Crystal  Method  Remark  Result
amorphous Ga0.6Zr0.4O1.7/GaN gate stack  r2SCAN with hybrid band edges  a learned potential made the glass; this method failed a lab check: barrier for electrons  electron barrier 1.119 eV
Si(110) with a NiSi2 overlayer, with F segregated at the interface  r2SCAN with HSE06 band edges  this method failed its lab check  electron barrier 0.33 eV; hole barrier 0.79 eV
MoO3/WSi2N4 van der Waals heterostructure  r2SCAN+rVV10  unreliable, as it has next to no gap  binding energy 19.19 meV/Å²
R-3m PtCoO2(0001) on Fm-3m Rb2PbCl6(111)  r2SCAN+rVV10  this method failed a lab check: work of separation  work of separation 2.13 J/m²
Ba0.5Sr0.5HfO3/PbSnO3 heterojunction, pseudomorphic on NdScO3(001)  a dielectric-dependent hybrid+SOC  -  hole barrier from the first layer into the second -0.992 eV; computed first layer's gap 6.031 eV; computed second layer's gap 3.064 eV
RhGe on 3C-SiC(001)  r2SCAN  -  interface energy 1.33 J/m²
Bi(0001) on C(110) (diamond structure)  r2SCAN+rVV10  -  spacing 1.62 Å
Pt(110) deposited on La3TaO7(001)  r2SCAN+rVV10 with HSE06 band edges  this method failed a lab check: a barrier's change between two metals on one substrate  electron barrier 2.09 eV; hole barrier 2.83 eV
Ag(001) on TaN-ended Ta2N(10−11) (ε-Fe2N structure)  r2SCAN+rVV10  -  work of separation 1.94 J/m²; work of adhesion (at most twice the metal's surface energy) 1.94 J/m²; contact angle 60 degrees; spacing 2.11 Å
PdSe2 monolayer/RuAl(110) interface  r2SCAN+rVV10 with HSE06 band edges  the sheet didn't stay whole; this method failed a lab check: a barrier's change between two contacts, against spectra  electron barrier 0.879 eV; hole barrier 1.366 eV
film of Fe(100) on TiAlN2(001) [rock salt (100)]  r2SCAN+rVV10  -  work of separation 4.67 J/m²; shortest distance across 2.01 Å; contact potential 2.15 eV
film of Sb2Te(0001) on TiO2(100) (P42/mnm)  r2SCAN+rVV10  this method failed a lab check: work of separation  work of separation 0.27 J/m²
Pm-3n Mo3Ga(110) on Fm-3m Ag(110)  r2SCAN+rVV10  -  work of separation 3.41 J/m²; shortest distance across 2.68 Å; contact potential -0.23 eV
AgInO2(01-12)/NaI(100) heterostructure  r2SCAN+rVV10 with HSE06 band edges  -  valence offset (film less substrate) -0.10 eV; conduction offset (film less substrate) -2.96 eV
LaSn–amorphous HfO2 interface  r2SCAN  a learned potential made the glass; this method failed a lab check: effective work function on HfO₂  effective work function 3.335 eV
Ge/In0.3125Ga0.6875As0.3125P0.6875 on AlAs0.9375P0.0625(110)  HSE06+SOC  -  hole barrier from the first layer into the second 0.837 eV; computed first layer's gap 0.708 eV; computed second layer's gap 1.673 eV
largely disordered NiZr–amorphous ZrO2 interface  r2SCAN  a learned potential made the glass; this method failed its lab check  effective work function 3.625 eV
monolayer GeS on Ti2CCl2  r2SCAN+rVV10 with HSE06 band edges  this method failed a lab check: a barrier's change between two contacts, against spectra  electron barrier 1.56 eV; hole barrier 0.839 eV
Al(111) on a SrO-terminated cubic perovskite-type SrTiO3(001) substrate  r2SCAN+rVV10 with HSE06 band edges  -  electron barrier 0.06 eV
film of RuAl(110) on KLaS2(10-14)  r2SCAN+rVV10  this method failed a lab check: work of separation  work of separation 1.36 J/m²
Fd-3m LuIr2(100) on Pnma Sb2S3(100)  r2SCAN+rVV10  this method failed a lab check: work of separation  work of separation 2.36 J/m²
InGaP2(001) with a CrSi overlayer  r2SCAN with HSE06 band edges  this method failed a lab check: a barrier's change between two contacts on one III–V crystal; this method failed a lab check: a barrier's change between two nitrides or other such compounds on Si or Ge  electron barrier 0.81 eV; hole barrier 0.92 eV
ZrSeS on HfSSe  r2SCAN+rVV10  -  binding energy 13.70 meV/Å²; spacing 3.354 Å; interface dipole 0.023 eV
monolayer PtTe2 on TaN(110)  r2SCAN+rVV10 with HSE06 band edges  the sheet didn't stay whole; this method failed a lab check: a barrier's change between two contacts, against spectra  electron barrier 0.808 eV; hole barrier -0.157 eV